Computed values

formula, symmetry, theory, g(E_F) [per eV per atom]
MnNi2ZnN, P4/mmm, r2SCAN meta-GGA, 0.44
Ni6CuZn3, P2_1/m, r2SCAN meta-GGA, 0.63
AgMnTe3, R-3, r2SCAN+rVV10, 0.52
Y6MgIn3, P2_1/m, r2SCAN meta-GGA, 0.73
Ti2WFe5B2, P4/mbm, r2SCAN meta-GGA, 0.077
Y4Ru3Pt, P4/mmm, r2SCAN meta-GGA, 0.48
Zr13Rh2, P-1, r2SCAN meta-GGA, 1.06
V5Ru2, C2/m, r2SCAN meta-GGA, 0.61